DFT-r2SCAN gives an O atom (bonded to 1 In and 3 Zn; 2.91 Å from the defect) at an O vacancy with one H 4.2 Å away (charge -1; as H on metal; the missing O was bonded to 4 Zn; the metals nearest to the vacant site are Zn at 1.5 Å, Zn at 1.7 Å, In at 2.1 Å, Zn at 2.7 Å and Zn at 3.3 Å) in amorphous In-Ga-Zn oxide (In:Ga:Zn = 1:1:4) (remark: not checked against measurements; a learned potential made the glass; it may ionize in a larger cell; metals trap two of the electrons, and in HSE06 such forms are almost never as stable as charge +1; without the cell's charged background, about 0.2 eV higher per unit of positive charge; with the core hole its sign may differ) a ΔE_B(O 1s, initial state) with respect to the pristine-film O average of -0.03 eV and a ΔE_B(O 1s, initial state) with respect to the same site in the defect-free cell of 0.09 eV. B3LYP-D4/C-PCM predicts that the second transition state in the aqueous cleavage of the Sc-N bond of ScF2(H2O)-NHSc(OH)2(H2O) (a cluster model of ScN) by HF2⁻ (3 further explicit waters, etchant at 1 mol/L, a path on which the metal first binds the new group; at this point: Sc-F forms) has a Sc-N bond distance (bond to the leaving group) of 2.173 Å, a magnitude of the imaginary frequency ν‡ of 118 1/cm, a scandium–fluorine separation along the forming bond of 2.848 Å and an angle between the incoming and leaving groups at the reaction center of 93 °. DFT-HSE06 gives interstitial H at the (011) twin boundary in monoclinic HfO2 (charge +1, one solute atom per 1.13 nm²) (remark: not checked against measurements; no finite-size charge correction; the two grains differ in potential) a lowest segregation energy relative to an interstitial site in bulk HfO₂ (negative = favored) of -0.37 eV. r²SCAN on HSE06 geometries predicts that Co_Ti in anatase (titanium dioxide) (charge +1, spin 1, about Cs symmetry, nucleus: Co with 6 O at 1.77 to 1.94 Å, part of the defect and with the most spin) (remark: transition-metal guests' couplings missed their lab check; a lower, rearranged state exists; the orbital term is left out, and may be large; in a test radical the isotropic part was over 25% off the all-electron value) has an isotropic hyperfine coupling constant of ⁵⁹Co of -86.6 MHz and a b(⁵⁹Co) (defined by A_∥ = a + 2b) of -55.1 MHz.